Simulation summary

Within DFT-LDA, ZnGa2GeN4 (I-42m) is found to have a volume of 11.2 Å³/atom.
Within PET-OMat-S (machine-learned potential), Ta4Ru3 (P6/mmm) (remark: without LO-TO splitting) is found to have a highest zone-center phonon of 270 cm-1.
MgLa2SnO6 (R-3) (+2.4% strain along the [0001] axis, no transverse cell relaxation) was studied in r2SCAN meta-GGA, where its lowest optical phonon at the zone centre (negative if imaginary) equals -48.05 cm⁻¹, its mean electronic relative permittivity equals 4.263, its long-wavelength refractive index (mean over directions) equals 2.065 and its birefringence (extraordinary less ordinary index) equals -0.070.
MgScIrNi (F-43m) was studied in r2SCAN meta-GGA, where its resistivity at 300 K equals 7.7 μΩ cm.